SrMnO3 [R-3c], spins ferromagnetic by DFT-HSE06 → E_f -2.24 eV/atom
Tl2H4AsPO8 [C2, monoclinic] by DFT-r2SCAN → E_f -1.45 eV/atom
BaSrZrS4 [I4mm] by DFT-HSE06 → E_f -2.04 eV/atom
Mn4Pd8MgInBi2 [C2/m] by DFT-r2SCAN → E_f -0.45 eV/atom